{"compound": "H-covered Si(001)-2×1, with its top layer of Ge", "system": "reaction H* + H* → H2(g) (recombinative desorption) at neighbouring atoms of two dimers in one row (Ge-H and Ge-H), surface supercell of 2.36 nm²", "method": "r2SCAN+rVV10", "R(H-H) in the transition-state geometry, new bond [Å]": 0.79, "TS bond length of the shorter of the two Ge–H bonds that are cleaved [Å]": 2.34, "transition-state interatomic distance of the Ge–H bond broken in the reaction, larger of two values [Å]": 2.35, "lower bound on the imaginary frequency of the transition state [cm-1]": 228}
{"compound": "α-cristobalite SiO₂(101) surface with 4.9 single silanol groups/nm²", "system": "reaction O-SiHCl2* + H → O-SiCl2* + H2 (hydrogen abstraction by a radical; following O-H* + SiHCl3 → O-SiHCl2* + HCl; the grafted Si is bonded to one O of the surface), simulation cell of area 1.63 nm²", "method": "r2SCAN+rVV10", "H-H distance at the transition state (a bond that the reaction forms) [Å]": 1.40, "saddle-point distance R(Si···H) of the bond broken in the reaction [Å]": 1.52, "lower bound on the imaginary frequency of the transition state [cm-1]": 235}
{"compound": "H-covered Si(001)-2×1", "system": "reaction H* + H* → H2(g) (recombinative desorption) at neighbouring atoms of two dimers in one row (Si-H and Si-H), 2.36 nm² cell", "method": "r2SCAN+rVV10", "R(H-H) in the transition-state geometry, new bond [Å]": 0.80, "TS bond length of the shorter of the two Si–H bonds that are cleaved [Å]": 2.26, "transition-state interatomic distance of the Si–H bond broken in the reaction, larger of two values [Å]": 2.27, "lower bound on the imaginary frequency of the transition state [cm-1]": 347}
{"compound": "H-covered GaN(0001), strained by −1.5% in its plane", "system": "reaction H* + H* → H2(g) (recombinative desorption) at two neighbouring top atoms (Ga-H and Ga-H), θ_H = 0.75 ML, cell area 1.02 nm²", "method": "r2SCAN+rVV10", "R(H-H) in the transition-state geometry, new bond [Å]": 0.78, "TS bond length of the shorter of the two Ga–H bonds that are cleaved [Å]": 2.34, "transition-state interatomic distance of the Ga–H bond broken in the reaction, larger of two values [Å]": 2.42, "lower bound on the imaginary frequency of the transition state [cm-1]": 431}
{"compound": "otherwise clean Si₀.₇₅Ge₀.₂₅ (001) surface with its 2×1 reconstruction", "system": "reaction H* + H* → H2(g) (recombinative desorption) at neighbouring atoms of two dimers in one row (Si-H and Si-H), surface supercell of 2.41 nm²", "method": "r2SCAN+rVV10", "remark": "one random arrangement of the alloy", "R(H-H) in the transition-state geometry, new bond [Å]": 0.89, "TS bond length of the shorter of the two Si–H bonds that are cleaved [Å]": 1.93, "transition-state interatomic distance of the Si–H bond broken in the reaction, larger of two values [Å]": 2.02, "lower bound on the imaginary frequency of the transition state [cm-1]": 308}